## MoH2Cp2 adsorbed on Mo(321) precovered with 10.8 NH per nm², 1.67 nm² cell
rev-vdW-DF2 results
remark: this method missed its lab check on clean surfaces; a pose with a barely broken bond is lower; an adsorbed state may be short-lived; an adsorbate's ring lies on the surface, and has nearly left its metal; it may split as it lands; it binds differently on the clean surface
adsorption energy difference from the bare surface (positive if weaker): 4.05 eV

## N$_{2}$H$_{4}$* on dmbd-precovered Ru(0001) (1.3 dmbd/nm²), 1.59 nm² cell, dmbd: 2,3-dimethylbutadiene
RPBE//rev-vdW-DF2 results
remark: the same calculation in rev-vdW-DF2 missed its lab check on clean surfaces; the clean surface's cell may differ in width
adsorption energy difference from the bare surface (positive if weaker): 0.27 eV

## atomic H adsorbed on Ir(111) precovered with 2.5 Me-amd per nm², 1.61 nm² cell, Me-amd: N,N'-dimethylacetamidinate
rev-vdW-DF2 results
remark: this method missed its lab check on clean surfaces; the clean surface's cell may differ in width
adsorption energy difference from the bare surface (positive if weaker): 0.01 eV

## Si$_{2}$H$_{6}$ on Si-terminated CoSi$_{2}$(111) pre-covered with 4.0 Cp nm⁻², 1.49 nm² cell
optB88-vdW//rev-vdW-DF2 results
remark: the same calculation in rev-vdW-DF2 missed its lab check on clean surfaces; the layer has a lower arrangement that the search missed; the clean surface's cell may differ in width
adsorption energy difference from the bare surface (positive if weaker): -0.12 eV

## AlI$_{3}$ on NiAl(110) with mixed Al/Ni termination and an iPr-amd precoverage of 1.2 per nm², 1.64 nm² cell, iPr-amd: N,N'-diisopropylacetamidinate
rev-vdW-DF2 results
remark: this method missed its lab check on clean surfaces; a bond is so stretched that an adsorbate may be little more than its pieces; an adsorbed state may be short-lived; it may split as it lands; the clean surface's cell may differ in width
adsorption energy difference from the bare surface (positive if weaker): 0.19 eV

## Rh(CH2CHCH2)3 adsorbed on Rh(211) precovered with 7.3 CO per nm², 1.78 nm² cell
optB88-vdW//rev-vdW-DF2 results
remark: the same calculation in rev-vdW-DF2 missed its lab check on clean surfaces; an adsorbed state may be short-lived; it may split as it lands; it binds differently on the clean surface
adsorption energy difference from the bare surface (positive if weaker): 1.66 eV

## SiH3N(CH3)2 adsorbed on Si-terminated tetragonal MoSi2(112) precovered with 4.0 PF3 per nm², 1.24 nm² cell
optB88-vdW//rev-vdW-DF2 results
remark: the same calculation in rev-vdW-DF2 missed its lab check on clean surfaces; the surface itself rearranges; the layer rearranges into a lower form than its reference; an adsorbed state may be short-lived; the layer has a lower arrangement that the search missed; the search may have missed a lower arrangement of the layer; it binds differently on the clean surface
adsorption energy difference from the bare surface (positive if weaker): 0.69 eV

## Ni(CH2CHCH2)Cp adsorbed on Ni/Si-terminated NiSi(111) precovered with 2.6 N(CH3)2 per nm², 1.16 nm² cell
rev-vdW-DF2 results
remark: this method missed its lab check on clean surfaces; it binds differently on the clean surface
adsorption energy difference from the bare surface (positive if weaker): 0.65 eV